Simulation summary

compound; symmetry; theory; result
ZrCoGa; P-62m; r2SCAN meta-GGA; "Zr-site Vzz -3.10 ×10²¹ V/m²; Zr-site field-gradient asymmetry parameter 0.03; magnitude of e²qQ/h at the Zr site 13.2 MHz; max. NQR freq. (Zr) 3.96 MHz; Co-site Vzz 4.06 ×10²¹ V/m²; Co-site field-gradient asymmetry parameter 0.98"
Mg2RhPt9; P4/mmm; r2SCAN meta-GGA; "Mg-site Vzz -0.07 ×10²¹ V/m²; Mg-site field-gradient asymmetry parameter 0.00; magnitude of e²qQ/h at the Mg site 0.349 MHz; max. NQR freq. (Mg) 0.105 MHz; Rh-site Vzz 1.62 ×10²¹ V/m²; Rh-site field-gradient asymmetry parameter 0.00"